Formula & System & Theory & Remark & Monolayer thickness (from the uncoated surface's top atom to the molecules', not counting H) [Å] \\
\hline
pristine (111) face of Cu$_{2}$O & ordered monolayer of the thiol C11H24S (R-SH → RS* + H*, R = undecyl, H* on a surface anion), coverage 4.84 molecules nm⁻², 3 per surface cell & rev-vdW-DF2 & this kind of calculation missed its lab check; a non-stoichiometric surface may be more stable; the molecules pull a cation off the surface, and may etch it & 13.4 \\